First-principles data

| Crystal | Space group | System | lab value | Theory | Remark | Result |
|---|---|---|---|---|---|---|
| zinc-blende ZnSe | F-43m, no. 216 | +2% axial strain in the [111] direction | unstrained ZnSe (F-43m): shear modulus = 28.5 GPa (polycrystal), longitudinal speed of sound = 4.58 km/s; unstrained ZnSe (zinc blende, F-43m): Poisson's ratio = 0.28; unstrained ZnSe (zincblende, F-43m): Young's modulus = 67 GPa | DFT (PBEsol) | - | arithmetic mean of the Voigt and Reuss shear moduli 28.67 GPa; aggregate Young's modulus Y (VRH) 74.62 GPa; strain-induced change in total energy 2.364 meV per atom; Poisson's ratio νH in the Hill approximation 0.301; vL (polycrystal) 4.355 km s⁻¹ |
| trigonal TaSiC2 | P3m1, no. 156 | - | - | MACE-MPA-0 (machine-learned potential) | - | E_f 0.0 eV per atom |
| Nb2CN | P4/mmm | - | - | DFT (PBEsol) | without LO-TO splitting | highest optical phonon frequency at Γ 556 cm⁻¹ |
| B2 ScAg | Pm-3m, no. 221 | - | - | PET-OMAD-S (machine-learned potential) | - | compression modulus 86 GPa |
| GaAl2P2N | I-4m2 | - | - | WC | - | directionally averaged hole effective mass (harmonic mean) 0.265 m_e |
| tetragonal WTa2Pt | P4/mmm, no. 123 | - | - | r2SCAN meta-GGA | - | V/N 17 A^3/atom |
| tetragonal PdPtGe | I-4m2, no. 119 | - | - | r2SCAN meta-GGA | - | lowest ω_opt(Γ) (< 0 if imaginary) 122.2 cm⁻¹; ab-plane electron-phonon resistivity at room temperature 7.800 μΩ-cm; c-axis electron-phonon resistivity at room temperature 4.301 μΩ-cm; total EPC strength λ 0.252; electronic mean free path ℓ at room temperature 22.22 nm |
| trigonal InGaN2 | P3m1, no. 156 | (0001) plane strained biaxially by -1.2% | - | DFT (PBEsol) | - | V/N 13 A^3/atom |